Computed values

- β-Si3N4(0001) with 6.0 NH2 and 6.0 NH per nm², band of the Hf-N stretch of N bonded to two C and Hf (mixed with the torsion of CH3 bonded to N; one mode per cell) at the reacting site after the step N-H* + HfCp(NMe2)3 → N-Hf(C5H5)(NMe2)2* + HNMe2, 1.5 nm² cell: GGA-PBEsol (remark: such values missed their lab check in r2SCAN+rVV10; the product may have lower forms; less sure, as it couples to atoms that were held) harmonic wavenumber 296 cm-1